At the PBEsol level, ordered Rb1.5K0.5HgO2 (Amm2, no. 38) shows an average distance from Rb to its 5 nearest neighbors of 2.870 Å. At the PET-OMat-S (machine-learned potential) level, the (11-20) surface of AgCu (P3m1) (8.2 Å film) shows a surface energy γ of 0.96 J/m^2. According to HSE06, ordered Sc0.5Al0.5N (P3m1, no. 156) has a computed band gap of 4.39 eV. As measured, SiO2 (phase not stated) has an electron affinity of 0.9 eV. At the WC level, the (110) face of orthorhombic tridymite (silicon dioxide) (C2221, no. 20) (13.1 Å thick film) shows an electron affinity (EA) of 4.53 eV. At the r2SCAN level, ordered In0.625Al0.375Te (C2, no. 5) shows an average distance from Al to its 4 nearest neighbors of 2.776 Å. According to r2SCAN, the ordered LuAl0.5Ga0.5B4(010) surface (Amm2, no. 38) (9.2 Å thick film) has an E_vac − E_F of 4.22 eV. At the PBE level, a substitutional hafnium impurity at the tantalum site in ordered KTa0.5Nb0.5O3 (Pmm2, no. 25) (substitution level 1/4) (remark: doubtful: the moment doesn't fit the electron count, so bands are partly filled on this k-mesh) shows a net spin magnetic moment per cell of 0.765 Bohr magnetons and a largest atomic spin magnetic moment of 0.056 Bohr magnetons. According to LDA, a (001) film of Ba1 Pt1 Si1 (~10 Å thick, indexed on the ordered crystal's axes, outermost Pt replaced by Ga) has a density of states within about 0.2 eV of the Fermi energy of 0.436 states/eV per atom. According to PBE+D3(BJ), a sheet of ordered W0.5Mo0.5SSe (Cm, no. 8) (2-layer slab) (remark: doubtful) has an electron affinity (EA) of 3.90 eV. At the PBE level, the Re2 Ta1 Ti1(110) surface (Fm-3m, no. 225) (4.5 Å thick film) shows a computed band gap of 0.00 eV. According to PBEsol+U, the corundum vanadium trioxide(0001) surface (4.7 Å thick film) (remark: doubtful: the result may owe much to the strain of another method's geometry) has a net magnetic moment μ of 0.80 μB/atom. At the PBEsol level, Ag1 Al1 (P-6m2, no. 187) shows a heat of formation of -0.08 eV/atom. At the HSE06@PBE level, the ordered Si0.5Ge0.5(001) surface (Pmma, no. 51) (film thickness: 11.2 Å, termination: H) shows a computed E_g (direct) of 1.776 eV. According to BLYP, a neutral carbon interstitial defect in Hf1 N2 W1 (P-6m2, no. 187) (36-atom supercell, elemental reference states) (remark: doubtful: it includes the strain energy of another functional's geometry) has an E_form of 4.49 eV. At the PBEsol level, Zr substituting for Hf in HfTiSi4 (F222) (1 in 6) shows an a-axis length of 4.891 Å, a lattice constant b of 8.370 Å, a lattice constant c of 8.707 Å, an average distance from the dopant site to its 10 nearest neighbors of 2.737 Å and a relative variation of the volume per atom of 0.297 %. According to rigid-ion Morse (force field), Ge2 O6 Ti1 (C2, no. 5) has a polycrystalline shear wave velocity of 2.518 km/s and a Debye temperature Θ_D from the average sound velocity of 306.4 K. At the r2SCAN level, a neutral missing germanium atom (site 2 of 6) in ordered Ge0.75Si0.25 (P3m1, no. 156) (32-site supercell, μ_Ge at the Ge-rich limit) (remark: doubtful: it includes the strain energy of another functional's geometry) shows an E_form of 2.73 eV. At the r2SCAN+D3(BJ) level, a sheet of WSeTe (R3m) (1 layer) shows a cleaving energy of 0.47 J/m^2. At the r2SCAN level, a substitutional nickel impurity at the lithium site in LiH (lithium hydride) (Fm-3m, no. 225) (with 3.7% nickel) (remark: doubtful) shows an a-axis length of 3.969 Å. At the PBEsol level, the ordered W0.5Mo0.5Si2(110) surface (Cmme, no. 67) (3.9 Å thick film) shows a surface energy γ of 2.81 J/m^2. According to PBE, the (100) surface of Hf3Ti2N5 (C2/m) (9.1 Å film) has an E_vac − E_F of 4.10 eV. According to PBE, a (100) film of Al2 As3 Ga1 (thickness ≈ 8 Å, indexed as {110} in the underlying cubic cell, Sb substituted for the outermost As) has an average nearest-neighbor distance ⟨d_NN⟩ of 2.500 Å, a distance between the outermost atomic planes of 7.178 Å and a nearest-neighbour distance from a substitution site to the rest of the slab of 2.605 Å. At the LAK level, the O5 Sn2 Zn1(001) surface (Cmcm, no. 63) (15.6 Å thick film) shows an electron affinity (EA) of 5.62 eV. At the PBEsol level, Al2AsP (Pmc21) shows an energy of mixing ΔE_mix (reference states: AlAs and AlP, both in space group P63mc) of 3.950 meV atom⁻¹.